Simulation summary

[DFT (PBEsol)] Nb8Sn in I4/mmm (remark: without LO-TO splitting): ω_max(Γ) = 223 cm⁻¹